First-principles data

Boltzmann transport at a constant relaxation time (r²SCAN's bands fitted to HSE06's, with spin-orbit coupling) run on Y2O2(O2) (space group C2/m) finished: inertial (conductivity) effective mass at 10²¹ holes/cm³ and 600 K = 2.88 m_0, Seebeck coefficient at 600 K and a hole concentration of 10²¹ cm⁻³ in the constant relaxation time approximation = 217.9 uV/K, n-type power factor anisotropy at 600 K (best-axis peak over worst-axis value at the same doping) = 4.4, thermoelectric power factor (PF) anisotropy ratio, best/worst axis, with hole doping optimised for the best axis (T = 600 K) = 6.6, Fermi surface complexity factor at an electron concentration of 10²¹ cm⁻³ and 600 K = 4.0, p-type Fermi surface complexity factor Nv*K* (10²¹ cm⁻³, 600 K) = 2.7
Boltzmann transport at a constant relaxation time (r²SCAN's bands fitted to HSE06's, with spin-orbit coupling) run on cesium copper titanium selenide CsCu3TiSe4 (space group P2_1/m) finished: inertial (conductivity) effective mass at 10²¹ holes/cm³ and 600 K = 1.28 m_0, Seebeck coefficient at 600 K and a hole concentration of 10²¹ cm⁻³ in the constant relaxation time approximation = 63 uV/K, n-type power factor anisotropy at 600 K (best-axis peak over worst-axis value at the same doping) = 5.8, thermoelectric power factor (PF) anisotropy ratio, best/worst axis, with hole doping optimised for the best axis (T = 600 K) = 36.9, Fermi surface complexity factor at an electron concentration of 10²¹ cm⁻³ and 600 K = 0.7, p-type Fermi surface complexity factor Nv*K* (10²¹ cm⁻³, 600 K) = 0.8